DFT results

| compound | symmetry | case | method | remark | result |
|---|---|---|---|---|---|
| gaseous Ge(SMe)4 | - | name: tetrakis(methanethiolato)germane | binary-encounter-Bethe (BEB) theory on Hartree-Fock orbitals with an ωB97M-V threshold | not checked against measurements | maximum total electron-impact ionization cross section 29.1 Å²; E(σ$_{max}$) for electron-impact ionization 66 eV |
| strontium- and titanium-codoped wurtzite GaN, with 12.5% and 12.5% of cation sites occupied, respectively | - | unstressed, one Ga$_{36}$Sr$_6$Ti$_6$N$_{48}$ SQS, uniform polarity inversion across the flat-layer hexagonal state | PBEsol | not checked against measurements | barrier height for polarization switching 325.0 meV per formula unit; energy of the polarization-reversed state with respect to the starting state, for a fixed dopant arrangement -2.8 meV per formula unit; P$_s$ along c (ΔP/2) 123.1 μC cm⁻² |
| gaseous ScH(vinyl)2⁻ | - | doublet, rearranged, anion of: hydridodivinylscandium | ωB97X-D3(BJ) | - | zero-point energy 2.266 eV |
| bare RuAl (110) substrate | - | O atom (bonded to H, and to Al and 2 Ru of the surface) of intact adsorbed OH, at a coverage of 1.00/nm² | r²SCAN ΔSCF on r²SCAN+rVV10 geometries | its lab check passed, but had no case like this | O 1s BE (vs. E$_F$, one-point calibration to experiment) 532.17 eV |
| reaction Ru(cymene)* → Ru* + cymene* on Ru(0001) | - | cymene: p-cymene | r²SCAN+rVV10//rev-vdW-DF2 | this method puts whole depositions too far uphill | reaction energy at infinite separation of the adsorbed species -0.42 eV |
| otherwise H-covered Si0.25Ge0.75(001)-2×1 | - | band of the symmetric Ge-H stretch of GeH3 bonded to Si (2 modes per cell) at the reacting site after the step Ge2H6(g) → GeH3* + GeH3* (at the two atoms of one dimer (bare Si and bare Si)), 2.5 nm² cell | rev-vdW-DF2 | not checked against measurements; the product may have lower forms | infrared intensity I$_⊥$ (per cell, field perpendicular to the surface plane) 56 km/mol |
| amorphous SiO2 with 4.1 OH per nm² | - | bis(tert-butylimido)bis(dimethylamido)molybdenum adsorbed, 1.45 nm² cell | transition-state theory on ωB97M-V//r²SCAN+rVV10 | not checked against measurements; one patch of a glass that a learned potential made; the slab has a lower form | Arrhenius E$_a$ for molecular desorption at 250 °C 1.21 eV; decadic logarithm of the molecular desorption rate constant in s⁻¹ at 150 °C 6.7; decadic logarithm of the molecular desorption rate constant in s⁻¹ at 250 °C 9.5; decadic logarithm of the molecular desorption rate constant in s⁻¹ at 350 °C 11.4; decadic logarithm of the molecular desorption rate constant in s⁻¹ at 450 °C 12.7 |
| NH$_3$ adsorbed on the Mo(110) surface precovered with 12.5 × 10^14 CO/cm² | - | cell cross-section 1.12 nm^2 | rev-vdW-DF2 | - | net adsorbate charge (Bader partitioning of the electron density) 0.16 e; ΔΦ (after minus before adsorption) -0.06 eV; maximum harmonic vibrational wavenumber of the adsorbate 3413 1/cm |
| diamond cubic Si | Fd-3m | vacancy on Si's site, charge +2 | HSE06 | from a small supercell, whose images affect the defect strongly; a lower structure may have been missed; this charge state may not be the stable one | vacancy–Si distance (4 nearest Si atoms) 2.46 Å |
| 4H-SiC | P6$_3$mc | $\mathrm{Ga_{C}}$ center, lattice site of multiplicity 2 and Wyckoff letter b, bonded to 4 Si, bond lengths averaging 1.88 Å | r²SCAN with HSE06 band edges | this method missed its lab check on levels | zero-phonon line (ZPL) for hole capture at q = -1 1.80 eV; E$_{rel}$ (h⁺ capture at q = -1) 0.34 eV; average phonon energy ⟨ħω⟩ for hole trapping at a defect of charge -1 81 meV; S (Huang–Rhys, lower bound) for h⁺ capture at q = -1 4.2; classical barrier height E$_b$ for nonradiative h⁺ capture at q = -1 1.58 eV; emission linewidth at 300 K for hole capture by the -1 charge state 0.41 eV |
| gas-phase reaction Ge(iPr)Cl3 → GeHCl3 + propene | - | - | ωB97M-V//PBE0-D3(BJ) | not checked against measurements | reaction enthalpy change, ΔH$_{rxn}$ (298 K) 134.8 kJ/mol; Gibbs free energy change of the reaction at 298 K and 1 bar 85 kJ/mol; Gibbs free energy change of the reaction at 500 K and 1 bar 49 kJ/mol; Gibbs free energy change of the reaction at 700 K and 1 bar 14 kJ/mol |
| non-crystalline In–Ga–Zn oxide with [In]:[Ga]:[Zn] = 4:2:3 | - | O atom (bonded to 1 In, 1 Ga and 2 Zn; to 1 In, 1 Ga and 1 Zn without the defect; 3.01 Å from the defect) at interstitial H (charge +1; as a hydroxyl; nearest metals Zn at 2.4 Å, Zn at 2.5 Å, Zn at 2.6 Å, In at 2.8 Å and In at 3.6 Å) | LAK on r²SCAN geometries | such values missed their lab check; a learned potential made the glass; includes a lasting rearrangement of the glass | NQCC C_Q for ¹⁷O 2.44 MHz |